An O atom (bonded to 2 Ga and 1 Zn at 1.82 to 2.01 Å) in a-InGaZnO₄ (low density, 5.53 g/cc) (non-defective cell, melt-quench realization 7) was studied in DFT-r2SCAN (remark: such values missed their lab check; a learned potential made the glass), where its NQCC C_Q for ¹⁷O equals 5.75 MHz and its η (EFG) equals 0.56.